DFT results

Formula & Case & Theory & Remark & Result \\
\hline
gaseous SiI & name: iodosilylidyne radical & B2GP-PLYP-D3(BJ)//ωB97X-D3(BJ) & - & adiabatic ionization energy 7.15 eV \\
gaseous RhOCl2 & name: dichlorooxorhodium & CCSD(T)//ωB97X-D3(BJ) & not checked against measurements; a ground state's spin is unsure & adiabatic ionization energy 10.42 eV \\
gaseous GeF2 & name: difluorogermylene & CCSD(T)//ωB97X-D3(BJ) & not checked against measurements & adiabatic ionization energy 11.59 eV; VEA 0.57 eV; EA (adiabatic) 0.71 eV; negative-ion vertical detachment energy 0.92 eV \\
gaseous CH2C≡CH & name: propargyl radical & ωB97M-V//ωB97X-D3(BJ) & - & adiabatic ionization energy 8.61 eV; EA (adiabatic) 0.92 eV \\